{"formula": "Si(111)-H (one H per top Si atom) with F substituted for H at 7.8 nm⁻²", "case": "one impact of a neutral 50 eV Ar atom, perpendicular incidence, target point 0.1 Å from the highest Si, line 0.10 Å from F lying 1.6 Å above the top and 0.10 Å from Si lying at the top, substrate at 0 K, depth zero at the host's highest atom and negative above it", "xc": "r2SCAN molecular dynamics", "remark": "one trajectory, not a mean", "substrate kinetic energy Ek at 44.5 fs [eV]": 39.37, "substrate kinetic energy Ek at 69.6 fs [eV]": 22.95, "substrate kinetic energy Ek at 99.3 fs [eV]": 11.65, "substrate kinetic energy Ek at 136.9 fs [eV]": 8.87, "substrate kinetic energy Ek at 206.4 fs [eV]": 6.57, "substrate kinetic energy Ek at 241 fs [eV]": 7.26}
{"formula": "fluorinated (-111) facet of m-HfO2 carrying 18.3 F per nm²", "case": "one impact of a neutral 25 eV Ar atom, incidence at 75° to the normal, projectile path 0.66 Å from F raised 1.8 Å above the top and 1.29 Å from F raised 1.0 Å above the top, 0 K slab, depths from the highest atom of the host, negative above it", "xc": "r2SCAN molecular dynamics", "remark": "one trajectory, not a mean", "substrate kinetic energy Ek at 1.2 fs [eV]": 0.00, "substrate kinetic energy Ek at 7.1 fs [eV]": 0.00, "substrate kinetic energy Ek at 13 fs [eV]": 0.00, "substrate kinetic energy Ek at 18.9 fs [eV]": 0.01, "substrate kinetic energy Ek at 24.9 fs [eV]": 0.02, "substrate kinetic energy Ek at 30.8 fs [eV]": 0.01}
{"formula": "amorphous SiO2 with 4.1 Si-CH3 per nm²", "case": "one impact of a neutral 25 eV Ar atom, incident along the normal, aimed at a point 0.1 Å from the middle of the widest gap between the top atoms, on a line that passes 1.83 Å from O 1.7 Å below the top and 1.53 Å from O 2.5 Å below the top, slab at 0 K, depths below the host's highest atom, negative above it", "xc": "r2SCAN molecular dynamics", "remark": "the total energy wasn't well conserved; one trajectory, not a mean; a learned potential made the glass", "substrate kinetic energy Ek at 1.2 fs [eV]": 0.00, "substrate kinetic energy Ek at 7.1 fs [eV]": 0.00, "substrate kinetic energy Ek at 13 fs [eV]": 0.01, "substrate kinetic energy Ek at 19 fs [eV]": 0.04, "substrate kinetic energy Ek at 25.2 fs [eV]": 0.25, "substrate kinetic energy Ek at 31.7 fs [eV]": 1.13}